First-principles data

reduced-density amorphous InGaZnO4 (ρ = 5.24 g cm⁻³), O atom (bonded to 2 In and 1 Zn; to 2 In and 2 Zn without the defect; 3.72 Å from the defect) at an O vacancy holding two H (charge 0; as two H on metals; the missing O was bonded to 2 In and 2 Zn; nearest metals Zn at 2.1 Å, In at 2.2 Å, Zn at 2.6 Å, In at 3.2 Å and Ga at 3.4 Å)
functional: r2SCAN meta-GGA
remark: such values missed their lab check; a learned potential made the glass; includes a lasting rearrangement of the glass
¹⁷O QCC (C_Q): 5.12 MHz
η_Q: 0.56

reaction NiCp(NO)* → Ni(Cp)* + NO* on Ni/Si-terminated NiSi(010) (axes b < a < c)
functional: RPBE//rev-vdW-DF2
remark: this method puts whole depositions too far uphill
ΔE_rxn (species adsorbed separately): -0.42 eV

O vacancy with added H near the interface of La-doped HfO2/SiO2 on Si(001), 0.2 Å into the amorphous HfO2 from interface 2, the first interface of SiO2 with HfO2
functional: HSE06 hybrid DFT
remark: one site in one model; includes a wider rearrangement of the stack; a lower structure may be missing; the passivant doesn't stay bonded at the defect; its depth differs with its charge; not checked against measurements
H binding energy with respect to the isolated atom, Fermi energy at the valence-band edge of Si (positive if binding is favourable): 2.40 eV
binding energy E_b with respect to a free H atom (E_F at Si mid-gap, E_b > 0 if bound): 1.83 eV

anatase TiO2 co-doped with 1 Be and 2 Sb on Ti sites per 8 formula units, lowest-energy arrangement identified, zero stress, space group P1, ideal anatase setting with a ≤ b, monodomain, clamped (constant-strain) response at 0 K
functional: DFT-LDA
remark: the same calculation in r2SCAN+rVV10 missed its lab check
orientationally averaged static dielectric constant: 24.0
static dielectric tensor component ε_aa: 21.8
static relative permittivity along the b axis: 34.5
static permittivity parallel to the c axis: 15.7

cyclo[CH(SiI2)CHCHCHCH](ads) → cyclo[CH(SiI)CHCHCHCH](ads) + I(ads) over Si-terminated NbSi2 (10-12)
functional: harmonic transition-state theory on optB88-vdW//rev-vdW-DF2
remark: the same calculation in rev-vdW-DF2 missed its lab check on barriers; a bond is so stretched that an adsorbate may be little more than its pieces
log10 of the forward rate constant in s⁻¹ at 200 °C: 10.6
log10 of the forward rate constant in s⁻¹ at 300 °C: 10.9
log10 of the forward rate constant in s⁻¹ at 400 °C: 11.1

Al(CH2CHCH2)(C2H5) on Al/Ir-terminated IrAl(110)
functional: r2SCAN+rVV10//rev-vdW-DF2
remark: the same calculation in rev-vdW-DF2 missed its lab check
formation energy relative to Al(s), CH4(g) and H2(g): 2.02 eV

Si(100)-(2×1), with one H on each dimer atom, Mg atom (in C5H5Mg; bonded to 5 C, and to Si of the surface) of the adsorbed product of the step Si-H* + MgCp2 → Si-Mg(C5H5)* + CpH, coverage 0.85 per nm²
functional: PBEsol ΔSCF on r2SCAN+rVV10 geometries
remark: not checked against measurements; the product may have lower forms
core-level Mg 2p3/2 binding-energy shift (relative to Mg bonded to 10 C in gaseous MgCp2): -1.29 eV

reaction TiCl4* + Si* → TiCl3* + SiCl* on Si-terminated TiSi(210) (axes b < c < a)
functional: rev-vdW-DF2
Ti–Cl distance in the transition state, breaking bond: 3.02 angstrom
Cl···Si distance in the TS geometry (bond making): 2.20 angstrom
magnitude of the imaginary frequency at the transition state in the rigid-slab approximation: 65 1/cm
net Bader charge of the adsorbate at the transition state: -0.94 e
ΔZPE‡ (forward): -0.01 eV

amorphous SiO2 surface with an OH density of 4.1 nm⁻², etch step (*O)3Si(OH) + HF(g) → (*O)2SiF(OH) + *OH (HF breaking the Si-O back bond, with a neighbouring group of the surface as the proton's relay), at one SiO₄ unit with initial-state Si–O distances of 1.60, 1.63, 1.64 and 1.64 Å, lateral cell area 1.45 nm²
functional: RPBE//r2SCAN+rVV10
remark: r2SCAN+rVV10 missed its lab check on barriers; a higher saddle may lie on the way; a lower path may exist; one patch of a glass that a learned potential made; one site of one small amorphous model; the saddle covers only a later part of the step; the surface is metastable, as it has a lower form
intrinsic activation energy (relative to the adsorbed reactant): 2.54 eV
E_TS − E_separated reactants: 2.27 eV

amorphous mixed oxide of indium, gallium and zinc in the atomic proportions 1:3:2, O atom (bonded to 1 In and 3 Ga; 2.74 Å from the defect) at interstitial H (charge -1; as H on metal; nearest metals Ga at 1.6 Å, Zn at 1.8 Å, Ga at 3.0 Å, Ga at 3.3 Å and Zn at 3.4 Å)
functional: r2SCAN meta-GGA
remark: such values missed their lab check; a learned potential made the glass; usually not the lowest form at this charge
¹⁷O QCC (C_Q): 1.03 MHz
η_Q: 0.69

bare β-Si3N4(0001), C atom (in C2H5; bonded to 3 H and C) of reacted ZnEt2 (split into C2H5Zn (on N and Si) and C2H5 (on Si)), coverage 0.67 per nm²
functional: r2SCAN+rVV10
remark: the surface is metastable, as it has a lower form; other products may be lower
C–H bond length: 1.09 angstrom
C-C bond distance: 1.53 angstrom
height above the topmost non-hydrogen atom of the adsorbate-free surface: 2.1 angstrom

ZnO (P63mc), Cd on Zn's site at the I1 stacking fault on (0001), charge 0
functional: r2SCAN meta-GGA
Bader charge on Cd at the site closest to the fault plane: 1.21 e
shortest interatomic distance from Cd at the site adjacent to the fault plane (closest site): 2.161 angstrom
net atomic charge of Cd from Bader analysis, far from the fault: 1.22 e
nearest-neighbor distance of Cd far from the fault: 2.16 angstrom
V_rel (far from the fault): 7.5 Å^3

Ru2Al3 (I4/mmm), O trapped at a vacancy of Al, the lowest of the inequivalent Al sites, O next to 4 Al and 1 Ru, one Ru atom moved from its own site to a site of Al, including the vacancy's formation, O taken from H2O with release of H2, removed Al referred to the pure element
functional: RPBE on rescaled r2SCAN geometries
remark: not checked against measurements
energy of solution ΔE_sol (ZPE not included): 3.42 eV
dissolution energy with r2SCAN zero-point correction: 3.20 eV

initially bare Al(100), after adsorbing 18.9 H per nm², 1.27 nm² cell
functional: r2SCAN+rVV10
remark: this method missed its lab check on level shifts
work function: 4.22 eV
change in surface work function compared with the surface before modification: -0.20 eV

zincblende SiGe (F-43m, No. 216), Sb atom occupying a Si lattice site next to a P atom occupying a Ge lattice site (SbSi–PGe), ordered alloy, ground-state structure in each charge state
functional: HSE06 hybrid DFT
remark: not checked against measurements
charge-state +1 relaxation volume, Fermi level pinned to the valence band edge: 9.8 Å^3
charge-state +1 relaxation volume, Fermi level pinned to the conduction band edge: 7.0 Å^3
slope of defect formation energy vs. (001) biaxial tensile strain, charge state +1, Fermi level at VBM: -67 meV/%
dE_f/dε for uniaxial stress ∥ [110] (ε > 0 in tension, q = +1, E_F = E_VBM, min. over orientations): -62 meV/%
formation energy change per unit tensile strain under [110] uniaxial stress, highest value over orientations, q = +1, E_F at the valence band maximum: -3 meV/%

MgCl2 (10-14), reaction Mg* + 2 Cl* + NH3(g) → Mg vacancy + MgCl2(NH3)(g) at a top Mg atom (originally bonded to 5 Cl), 1.56 nm² slab cell
functional: r2SCAN+rVV10
remark: not checked against measurements
ΔE_overall per atom removed: 2.06 eV